Relaxed structures from a DFT study of Zr on Al's site at the 1/2⟨110⟩ edge dislocation in Al (Fm-3m)

They can include metastable forms and reference structures, such as a clean host or a free molecule. Learned potentials proposed many of the starting structures, and made any amorphous part.

The defect in the dipole's cell (Al743Zr), relaxed in PBEsol with the first 506 atoms held:
744
Lattice="44.2214 0 0 0.0733 27.8419 2.4589 0 0 9.8355" pbc="T T T"
Al 5.705 1.381 0.748
Al 17.616 1.38 0.744
Al 8.663 1.494 0.717
Al 11.652 1.538 0.703
Al 14.649 1.497 0.713
Al 41.128 0.952 0.814
Al 44.054 1.094 0.795
Al 2.763 1.239 0.775
Al 20.571 1.227 0.774
Al 29.549 7.71 0.784
Al 32.38 7.662 0.786
Al 35.214 7.672 0.785
Al 38.047 7.735 0.78
Al 26.724 7.805 0.781
Al 40.875 7.838 0.775
Al 23.913 7.932 0.781
Al 43.688 7.966 0.775
Al 2.254 8.104 0.787
Al 21.132 8.079 0.795
Al 18.395 8.247 0.841
Al 4.997 8.258 0.827
Al 7.69 8.405 0.917
Al 15.707 8.394 0.939
Al 10.361 8.413 1.019
Al 13.035 8.398 1.031
Al 7.086 3.719 1.524
Al 16.238 3.718 1.517
Al 10.112 3.793 1.476
Al 13.195 3.79 1.47
Al 39.597 3.172 1.621
Al 42.499 3.298 1.605
Al 1.188 3.435 1.587
Al 22.164 3.411 1.589
Al 4.118 3.578 1.564
Al 19.221 3.568 1.561
Al 30.992 10.008 1.591
Al 33.796 9.988 1.591
Al 36.602 10.023 1.591
Al 28.193 10.083 1.593
Al 39.405 10.11 1.591
Al 25.406 10.202 1.598
Al 42.198 10.234 1.595
Al 0.751 10.38 1.605
Al 22.637 10.352 1.61
Al 3.505 10.539 1.625
Al 19.889 10.521 1.634
Al 41.995 17.297 1.618
Al 0.529 17.454 1.637
Al 3.306 17.599 1.646
Al 20.097 17.596 1.641
Al 6.101 17.719 1.649
Al 17.312 17.719 1.646
Al 8.904 17.8 1.65
Al 11.71 17.828 1.65
Al 14.514 17.8 1.649
Al 6.241 10.697 1.658
Al 17.155 10.689 1.668
Al 8.977 10.79 1.696
Al 11.7 10.8 1.716
Al 14.421 10.78 1.704
Al 11.655 6.036 2.095
Al 8.524 6.027 2.199
Al 14.783 6.018 2.173
Al 5.454 5.922 2.335
Al 17.883 5.912 2.322
Al 32.364 5.342 2.441
Al 29.497 5.393 2.436
Al 35.23 5.352 2.439
Al 38.097 5.42 2.431
Al 26.625 5.492 2.425
Al 40.967 5.527 2.42
Al 23.745 5.62 2.411
Al 43.842 5.652 2.407
Al 2.512 5.784 2.388
Al 20.845 5.761 2.386
Al 37.968 12.394 2.403
Al 40.745 12.508 2.413
Al 43.51 12.657 2.426
Al 2.047 12.819 2.445
Al 21.346 12.799 2.448
Al 1.468 26.739 2.443
Al 4.394 26.88 2.424
Al 19.069 26.879 2.423
Al 7.321 27.003 2.404
Al 16.133 27.007 2.401
Al 4.802 12.976 2.467
Al 18.598 12.964 2.473
Al 7.563 13.094 2.491
Al 10.326 13.146 2.512
Al 13.083 13.143 2.515
Al 15.841 13.085 2.497
Al 43.249 19.729 2.456
Al 1.818 19.867 2.466
Al 4.633 19.992 2.464
Al 18.784 19.995 2.46
Al 7.463 20.091 2.46
Al 10.297 20.148 2.455
Al 13.13 20.15 2.454
Al 15.961 20.096 2.456
Al 42.76 26.595 2.463
Al 1.297 1.166 3.244
Al 4.233 1.311 3.221
Al 19.095 1.305 3.219
Al 7.181 1.444 3.191
Al 16.135 1.446 3.186
Al 10.153 1.526 3.166
Al 13.155 1.528 3.164
Al 30.964 7.679 3.245
Al 33.797 7.66 3.245
Al 36.631 7.697 3.241
Al 28.135 7.753 3.241
Al 39.463 7.782 3.236
Al 25.316 7.866 3.239
Al 42.284 7.9 3.233
Al 0.865 8.034 3.237
Al 22.517 8.003 3.244
Al 42.077 14.936 3.246
Al 39.665 0.886 3.283
Al 42.591 1.023 3.263
Al 3.632 8.179 3.261
Al 19.757 8.16 3.271
Al 6.349 8.34 3.325
Al 17.047 8.333 3.343
Al 0.611 15.098 3.266
Al 20.027 15.244 3.281
Al 3.373 15.255 3.282
Al 6.145 15.385 3.292
Al 17.263 15.379 3.293
Al 8.927 15.467 3.3
Al 11.709 15.494 3.305
Al 14.488 15.464 3.302
Al 0.233 22.114 3.297
Al 3.112 22.243 3.283
Al 5.983 22.359 3.272
Al 8.851 22.444 3.263
Al 14.583 22.448 3.261
Al 17.453 22.364 3.269
Al 11.717 22.477 3.258
Al 9.027 8.428 3.433
Al 11.697 8.394 3.499
Al 14.37 8.41 3.452
Al 11.652 3.796 3.923
Al 2.65 3.506 4.036
Al 20.697 3.488 4.035
Al 17.735 3.647 4
Al 5.596 3.651 4.005
Al 8.59 3.769 3.958
Al 14.726 3.768 3.95
Al 32.394 9.991 4.05
Al 35.199 9.999 4.049
Al 38.005 10.061 4.05
Al 38.147 3.118 4.088
Al 41.047 3.233 4.072
Al 23.627 3.337 4.059
Al 43.952 3.366 4.055
Al 29.592 10.04 4.051
Al 26.798 10.138 4.054
Al 40.803 10.168 4.051
Al 24.019 10.274 4.062
Al 43.587 10.305 4.057
Al 21.261 10.434 4.079
Al 2.13 10.458 4.072
Al 4.874 10.62 4.099
Al 18.521 10.609 4.109
Al 15.787 10.747 4.146
Al 7.609 10.757 4.136
Al 43.371 17.377 4.088
Al 1.915 17.529 4.102
Al 4.702 17.663 4.107
Al 18.706 17.662 4.103
Al 7.502 17.765 4.108
Al 10.307 17.821 4.109
Al 13.113 17.821 4.108
Al 15.914 17.766 4.107
Al 42.873 24.327 4.119
Al 1.567 24.467 4.101
Al 4.472 24.598 4.084
Al 18.979 24.6 4.082
Al 7.372 24.71 4.068
Al 16.072 24.715 4.065
Al 10.271 24.779 4.057
Al 13.17 24.782 4.056
Al 10.341 10.801 4.169
Al 13.059 10.794 4.173
Al 10.096 6.039 4.586
Al 13.213 6.032 4.57
Al 6.968 5.985 4.738
Al 16.353 5.978 4.715
Al 19.376 5.836 4.822
Al 3.973 5.853 4.828
Al 11.724 27.094 4.846
Al 33.797 5.339 4.899
Al 28.062 5.438 4.89
Al 30.931 5.361 4.898
Al 36.663 5.38 4.894
Al 39.532 5.47 4.885
Al 25.187 5.554 4.878
Al 42.403 5.588 4.873
Al 1.063 5.718 4.858
Al 22.299 5.689 4.859
Al 39.358 12.445 4.867
Al 42.129 12.58 4.878
Al 0.669 12.738 4.894
Al 22.72 12.714 4.894
Al 3.424 12.899 4.914
Al 19.973 12.884 4.919
Al 6.181 13.042 4.938
Al 17.221 13.032 4.944
Al 0.419 19.799 4.922
Al 3.223 19.931 4.925
Al 6.047 20.046 4.921
Al 17.374 20.05 4.917
Al 8.88 20.126 4.916
Al 14.546 20.129 4.914
Al 11.713 20.156 4.913
Al 41.292 26.522 4.933
Al 44.226 26.667 4.911
Al 2.931 26.811 4.892
Al 20.538 26.804 4.893
Al 5.857 26.946 4.872
Al 17.601 26.947 4.871
Al 8.787 27.05 4.854
Al 14.664 27.054 4.852
Al 8.945 13.128 4.961
Al 14.462 13.121 4.967
Al 11.705 13.151 4.976
Al 8.663 1.494 5.635
Al 11.652 1.538 5.621
Al 14.649 1.497 5.631
Al 41.128 0.952 5.732
Al 44.054 1.094 5.713
Al 2.763 1.239 5.692
Al 20.571 1.227 5.692
Al 5.705 1.381 5.666
Al 17.616 1.38 5.662
Al 29.549 7.71 5.702
Al 32.38 7.662 5.704
Al 35.214 7.672 5.702
Al 38.047 7.735 5.698
Al 26.724 7.805 5.698
Al 40.875 7.838 5.693
Al 23.913 7.932 5.698
Al 43.688 7.966 5.693
Al 2.254 8.104 5.704
Al 21.132 8.079 5.712
Al 4.997 8.258 5.745
Al 40.7 14.858 5.694
Al 43.454 15.017 5.716
Al 1.99 15.178 5.734
Al 21.405 15.164 5.73
Al 4.758 15.325 5.746
Al 18.647 15.317 5.747
Al 1.674 22.179 5.749
Al 4.548 22.304 5.736
Al 18.89 22.308 5.734
Al 7.418 22.407 5.726
Al 16.018 22.412 5.723
Al 10.284 22.468 5.719
Al 13.15 22.47 5.718
Al 18.395 8.247 5.759
Al 7.69 8.405 5.835
Al 7.536 15.433 5.756
Al 15.876 15.428 5.757
Al 10.318 15.488 5.762
Al 13.099 15.486 5.763
Al 43.008 22.048 5.767
Al 10.361 8.413 5.937
Al 13.035 8.397 5.948
Al 15.707 8.394 5.856
Al 7.086 3.719 6.442
Al 16.238 3.718 6.435
Al 10.112 3.792 6.393
Al 13.195 3.789 6.388
Al 39.597 3.172 6.539
Al 42.499 3.298 6.522
Al 1.188 3.435 6.505
Al 22.164 3.411 6.507
Al 4.118 3.578 6.481
Al 19.221 3.568 6.479
Al 30.992 10.008 6.509
Al 33.796 9.988 6.508
Al 36.602 10.023 6.508
Al 28.193 10.083 6.511
Al 39.405 10.11 6.509
Al 25.406 10.202 6.516
Al 42.198 10.234 6.512
Al 0.751 10.38 6.522
Al 22.637 10.352 6.528
Al 3.505 10.539 6.543
Al 41.995 17.297 6.536
Al 5.922 24.658 6.534
Al 17.525 24.662 6.532
Al 8.822 24.752 6.52
Al 11.72 24.79 6.514
Al 14.621 24.756 6.518
Al 19.889 10.521 6.552
Al 6.241 10.697 6.576
Al 17.155 10.689 6.586
Al 8.977 10.79 6.614
Al 11.7 10.8 6.634
Al 14.421 10.78 6.622
Al 0.529 17.454 6.555
Al 3.306 17.599 6.564
Al 20.097 17.596 6.559
Al 6.101 17.719 6.567
Al 17.312 17.719 6.564
Al 8.904 17.8 6.567
Al 11.71 17.828 6.567
Al 14.514 17.8 6.566
Al 0.112 24.398 6.568
Al 3.02 24.534 6.551
Al 11.655 6.036 7.013
Al 8.525 6.027 7.116
Al 14.782 6.018 7.09
Al 17.883 5.912 7.24
Al 38.097 5.42 7.349
Al 26.625 5.492 7.343
Al 40.967 5.527 7.338
Al 23.745 5.62 7.328
Al 43.842 5.652 7.325
Al 2.512 5.784 7.306
Al 20.845 5.761 7.304
Al 5.454 5.922 7.253
Al 37.968 12.394 7.321
Al 40.745 12.508 7.331
Al 43.51 12.657 7.344
Al 4.394 26.88 7.342
Al 19.069 26.879 7.341
Al 7.321 27.003 7.321
Al 16.133 27.007 7.319
Al 10.255 27.081 7.307
Al 13.195 27.084 7.307
Al 32.364 5.342 7.358
Al 29.497 5.393 7.354
Al 35.23 5.352 7.356
Al 2.047 12.819 7.362
Al 21.346 12.799 7.365
Al 4.802 12.976 7.385
Al 18.598 12.964 7.391
Al 7.563 13.094 7.408
Al 10.326 13.146 7.43
Al 13.083 13.143 7.433
Al 15.841 13.085 7.415
Al 43.249 19.729 7.374
Al 1.818 19.867 7.383
Al 4.633 19.992 7.382
Al 18.784 19.995 7.377
Al 7.463 20.091 7.377
Al 10.297 20.148 7.373
Al 13.13 20.15 7.372
Al 15.961 20.096 7.374
Al 42.76 26.595 7.38
Al 1.468 26.739 7.361
Al 4.233 1.311 8.139
Al 19.095 1.305 8.136
Al 7.181 1.444 8.108
Al 16.135 1.446 8.104
Al 10.153 1.526 8.083
Al 13.154 1.528 8.081
Al 39.665 0.886 8.2
Al 42.591 1.023 8.18
Al 1.297 1.166 8.161
Al 30.964 7.68 8.162
Al 33.797 7.66 8.162
Al 36.631 7.697 8.159
Al 28.135 7.753 8.158
Al 39.463 7.782 8.153
Al 25.316 7.866 8.156
Al 42.284 7.9 8.15
Al 0.865 8.034 8.155
Al 22.518 8.003 8.161
Al 3.632 8.179 8.178
Al 19.757 8.159 8.188
Al 6.349 8.34 8.242
Al 42.077 14.936 8.164
Al 0.611 15.098 8.184
Al 20.027 15.244 8.198
Al 3.373 15.255 8.199
Al 6.145 15.385 8.21
Al 17.263 15.379 8.211
Al 8.927 15.467 8.218
Al 11.709 15.494 8.223
Al 14.488 15.464 8.22
Al 0.233 22.114 8.215
Al 3.112 22.243 8.201
Al 5.983 22.359 8.19
Al 8.851 22.444 8.18
Al 14.583 22.448 8.178
Al 17.453 22.364 8.187
Al 11.717 22.477 8.176
Al 17.047 8.334 8.26
Al 9.026 8.428 8.35
Al 11.697 8.394 8.416
Al 14.37 8.41 8.369
Al 11.652 3.796 8.841
Al 17.735 3.647 8.917
Al 5.597 3.651 8.922
Al 8.59 3.769 8.875
Al 14.726 3.768 8.867
Al 38.147 3.118 9.005
Al 41.047 3.233 8.989
Al 23.627 3.337 8.976
Al 43.952 3.366 8.972
Al 2.649 3.506 8.953
Al 20.697 3.488 8.953
Al 29.592 10.04 8.968
Al 32.394 9.991 8.967
Al 35.199 9.999 8.967
Al 26.798 10.138 8.971
Al 38.005 10.061 8.967
Al 40.803 10.168 8.969
Al 24.019 10.274 8.979
Al 43.587 10.305 8.975
Al 21.261 10.434 8.996
Al 2.13 10.458 8.99
Al 4.874 10.62 9.017
Al 18.522 10.609 9.026
Al 43.371 17.377 9.005
Al 1.915 17.529 9.019
Al 4.702 17.663 9.024
Al 18.706 17.662 9.021
Al 7.502 17.765 9.025
Al 10.307 17.821 9.026
Al 13.113 17.821 9.025
Al 15.914 17.766 9.024
Al 42.874 24.327 9.037
Al 1.567 24.467 9.018
Al 4.472 24.598 9.001
Al 18.979 24.6 8.999
Al 7.372 24.71 8.985
Al 16.072 24.715 8.983
Al 10.271 24.779 8.975
Al 13.17 24.782 8.974
Al 15.787 10.747 9.063
Al 7.609 10.757 9.053
Al 10.341 10.801 9.086
Al 13.059 10.794 9.09
Al 10.095 6.039 9.503
Al 13.213 6.032 9.488
Al 16.352 5.978 9.631
Al 19.376 5.836 9.739
Al 3.973 5.853 9.745
Al 6.968 5.985 9.654
Al 33.797 5.339 9.816
Al 28.062 5.438 9.807
Al 30.931 5.361 9.815
Al 36.663 5.38 9.811
Al 39.532 5.47 9.802
Al 25.187 5.554 9.795
Al 42.403 5.588 9.79
Al 1.063 5.718 9.775
Al 22.299 5.689 9.777
Al 39.358 12.445 9.784
Al 42.129 12.58 9.795
Al 0.669 12.738 9.811
Al 22.72 12.714 9.812
Al 3.424 12.899 9.832
Al 19.973 12.884 9.837
Al 0.419 19.799 9.839
Al 3.223 19.932 9.842
Al 6.047 20.046 9.838
Al 17.374 20.05 9.834
Al 8.88 20.126 9.833
Al 14.546 20.129 9.831
Al 11.713 20.156 9.83
Al 44.226 26.667 9.828
Al 2.931 26.811 9.81
Al 20.538 26.804 9.81
Al 5.857 26.946 9.79
Al 17.601 26.948 9.788
Al 8.787 27.05 9.771
Al 11.724 27.094 9.764
Al 14.664 27.054 9.77
Al 6.181 13.042 9.855
Al 17.221 13.032 9.861
Al 8.945 13.128 9.878
Al 14.462 13.122 9.884
Al 11.705 13.151 9.893
Al 41.292 26.522 9.85
Al 40.7 14.858 10.611
Al 43.454 15.017 10.633
Al 21.405 15.164 10.648
Al 7.418 22.407 10.643
Al 16.018 22.412 10.64
Al 10.284 22.468 10.636
Al 13.15 22.47 10.635
Al 1.99 15.178 10.651
Al 4.758 15.325 10.664
Al 18.647 15.317 10.664
Al 7.536 15.433 10.673
Al 15.876 15.428 10.674
Al 10.318 15.488 10.68
Al 13.099 15.486 10.681
Al 43.008 22.048 10.684
Al 1.674 22.179 10.666
Al 4.548 22.304 10.654
Al 18.89 22.308 10.651
Al 17.525 24.662 11.449
Al 8.822 24.751 11.437
Al 11.72 24.79 11.431
Al 14.621 24.756 11.435
Al 0.112 24.398 11.485
Al 3.02 24.534 11.468
Al 5.922 24.658 11.452
Al 10.255 27.081 12.225
Al 13.195 27.084 12.224
Al 35.267 0.739 0.849
Al 29.384 0.803 0.848
Al 38.198 0.821 0.833
Al 26.45 0.924 0.822
Al 23.513 1.069 0.798
Al 32.331 0.73 0.859
Al 31.081 16.998 1.545
Al 33.792 17.029 1.516
Al 36.518 17.04 1.536
Al 33.801 3.031 1.643
Al 27.992 3.146 1.629
Al 30.898 3.057 1.64
Al 36.698 3.072 1.636
Al 25.083 3.268 1.611
Al 28.342 17.117 1.568
Al 39.258 17.135 1.581
Al 25.61 17.272 1.611
Al 22.867 17.445 1.631
Al 32.423 19.442 2.181
Al 35.113 19.43 2.184
Al 37.798 19.429 2.314
Al 32.406 12.321 2.395
Al 35.189 12.331 2.394
Al 29.628 12.374 2.401
Al 26.853 12.477 2.411
Al 24.095 12.631 2.425
Al 29.756 19.337 2.386
Al 27.079 19.533 2.423
Al 40.499 19.578 2.413
Al 22.004 26.728 2.446
Al 24.369 19.719 2.455
Al 21.595 19.866 2.461
Al 30.871 26.328 2.549
Al 33.873 26.277 2.535
Al 36.853 26.321 2.518
Al 27.902 26.426 2.503
Al 39.819 26.452 2.486
Al 24.951 26.571 2.476
Al 22.043 1.147 3.246
Al 31.041 14.675 3.197
Al 33.801 14.661 3.18
Al 36.557 14.701 3.193
Al 28.28 14.759 3.215
Al 39.321 14.79 3.221
Al 25.527 14.91 3.237
Al 33.797 0.727 3.312
Al 30.857 0.764 3.317
Al 36.735 0.775 3.301
Al 27.92 0.861 3.294
Al 24.981 0.996 3.269
Al 22.78 15.08 3.262
Al 26.145 21.957 3.345
Al 41.545 21.98 3.32
Al 23.215 22.111 3.31
Al 20.329 22.243 3.283
Al 38.557 21.845 3.406
Al 29.149 21.812 3.497
Al 35.401 21.793 3.524
Al 32.281 21.784 3.622
Al 29.71 17.021 4.021
Al 32.437 17.007 3.979
Al 35.149 17.034 3.975
Al 37.882 17.08 4.015
Al 32.35 3.033 4.103
Al 35.25 3.042 4.1
Al 29.447 3.092 4.095
Al 26.538 3.203 4.079
Al 26.973 17.177 4.059
Al 40.622 17.216 4.06
Al 24.237 17.356 4.085
Al 21.483 17.523 4.095
Al 39.93 24.182 4.148
Al 24.835 24.303 4.122
Al 21.89 24.46 4.106
Al 33.846 24.022 4.241
Al 36.917 24.046 4.173
Al 30.786 24.051 4.236
Al 27.798 24.162 4.181
Al 33.782 19.444 4.618
Al 31.121 19.357 4.744
Al 36.455 19.41 4.697
Al 28.432 19.448 4.837
Al 39.142 19.497 4.826
Al 31.017 12.34 4.859
Al 33.796 12.319 4.852
Al 28.239 12.419 4.866
Al 36.58 12.356 4.856
Al 25.473 12.552 4.877
Al 25.737 19.631 4.911
Al 41.867 19.656 4.898
Al 22.987 19.794 4.921
Al 20.191 19.933 4.921
Al 26.424 26.498 4.943
Al 23.476 26.647 4.917
Al 32.365 26.296 5.011
Al 35.369 26.291 4.982
Al 29.386 26.376 4.995
Al 38.339 26.379 4.959
Al 32.424 14.66 5.641
Al 35.182 14.67 5.638
Al 26.447 0.928 5.741
Al 23.512 1.072 5.717
Al 29.659 14.705 5.669
Al 37.941 14.735 5.664
Al 26.903 14.828 5.688
Al 24.156 14.997 5.713
Al 32.325 0.734 5.775
Al 35.269 0.742 5.769
Al 29.389 0.803 5.765
Al 38.2 0.825 5.752
Al 40.073 21.909 5.807
Al 24.672 22.039 5.786
Al 21.766 22.178 5.753
Al 37.002 21.795 5.933
Al 27.618 21.891 5.85
Al 30.73 21.794 5.98
Al 33.884 21.78 6.05
Al 31.082 17.001 6.443
Al 33.806 17.002 6.436
Al 27.995 3.142 6.547
Al 25.082 3.269 6.53
Al 36.52 17.037 6.452
Al 28.347 17.099 6.497
Al 39.256 17.136 6.496
Al 25.613 17.28 6.533
Al 22.864 17.447 6.55
Al 33.798 3.028 6.562
Al 30.898 3.054 6.56
Al 36.698 3.073 6.555
Al 38.434 24.107 6.619
Al 26.29 24.238 6.6
Al 41.407 24.255 6.59
Al 23.356 24.385 6.574
Al 20.431 24.532 6.553
Al 32.331 24.033 6.711
Al 35.421 24.027 6.667
Al 29.277 24.108 6.675
Al 32.49 19.385 7.1
Al 35.157 19.406 7.109
Al 29.802 19.388 7.201
Al 37.819 19.422 7.227
Al 32.405 12.318 7.312
Al 35.189 12.328 7.31
Al 29.626 12.368 7.32
Al 26.854 12.481 7.33
Al 24.095 12.633 7.343
Al 40.507 19.577 7.331
Al 27.136 19.564 7.363
Al 24.392 19.724 7.384
Al 21.598 19.864 7.38
Al 36.866 26.335 7.431
Al 27.889 26.44 7.422
Al 39.82 26.449 7.405
Al 24.939 26.578 7.386
Al 22.002 26.727 7.365
Al 30.873 26.32 7.458
Al 33.882 26.293 7.451
Al 33.806 14.646 8.093
Al 31.041 14.673 8.115
Al 36.563 14.691 8.11
Al 28.278 14.757 8.137
Al 39.323 14.787 8.137
Al 33.797 0.72 8.235
Al 30.856 0.751 8.23
Al 36.735 0.775 8.221
Al 27.92 0.854 8.214
Al 24.981 0.997 8.189
Al 22.041 1.148 8.164
Al 25.531 14.919 8.159
Al 22.783 15.085 8.18
Al 41.547 21.981 8.242
Al 23.216 22.106 8.22
Al 20.331 22.243 8.202
Al 29.177 21.847 8.337
Al 38.568 21.841 8.309
Al 26.165 21.977 8.288
Al 32.303 21.767 8.452
Al 35.398 21.774 8.495
Al 32.458 16.974 8.895
Al 35.169 17.007 8.901
Al 29.707 17.051 8.926
Al 37.896 17.068 8.936
Al 32.348 3.027 9.023
Al 35.249 3.042 9.017
Al 29.448 3.088 9.016
Al 26.54 3.202 8.996
Al 26.983 17.197 8.977
Al 40.627 17.213 8.977
Al 24.245 17.369 9.001
Al 21.485 17.522 9.015
Al 24.814 24.316 9.047
Al 21.892 24.458 9.021
Al 33.889 24.04 9.125
Al 36.936 24.051 9.104
Al 27.76 24.176 9.076
Al 39.928 24.18 9.06
Al 30.8 24.04 9.154
Al 31.179 19.283 9.54
Al 33.838 19.403 9.542
Al 36.491 19.393 9.626
Al 31.016 12.343 9.777
Al 33.797 12.316 9.771
Al 28.24 12.417 9.784
Al 36.579 12.357 9.774
Al 25.473 12.554 9.793
Al 28.539 19.532 9.78
Al 39.157 19.492 9.75
Al 25.793 19.651 9.824
Al 41.873 19.657 9.816
Al 23 19.791 9.835
Al 20.197 19.932 9.839
Al 23.475 26.65 9.837
Al 32.371 26.288 9.909
Al 35.379 26.298 9.904
Al 29.379 26.361 9.891
Al 38.339 26.382 9.879
Al 26.412 26.505 9.863
Al 29.658 14.721 10.582
Al 32.425 14.665 10.564
Al 35.179 14.674 10.562
Al 37.941 14.735 10.585
Al 26.902 14.831 10.603
Al 24.153 14.995 10.625
Al 40.069 21.912 10.726
Al 24.661 22.036 10.696
Al 21.772 22.176 10.67
Al 37.035 21.801 10.845
Al 27.672 21.915 10.797
Zr 30.72 21.688 10.903
Al 33.794 21.79 10.934
Al 38.443 24.116 11.545
Al 26.306 24.231 11.517
Al 41.402 24.255 11.505
Al 23.351 24.387 11.495
Al 20.436 24.531 11.468
Al 32.314 24.048 11.613
Al 35.384 24.008 11.571
Al 29.287 24.109 11.579
